Computed values

Formula	Space group	Theory	Remark	Energy of mixing from Sr3Hg2Sn2 and Sr3Hg2Ge2 in the Immm structure [meV/atom]
Sr6Hg4Sn3Ge	C2	DFT-LDA	doubtful: it includes the strain energy of another functional's geometry	6.572